First-principles data

Q: What does DFT (r2SCAN) give for cubic K2LiInF6 (Fm-3m)?
A: The theoretical smallest direct gap is 6.490 eV.

Task: estimate the DFT (r2SCAN) result for cubic CsInBr3 (Fm-3m).
Answer: theoretical smallest direct gap 1.625 eV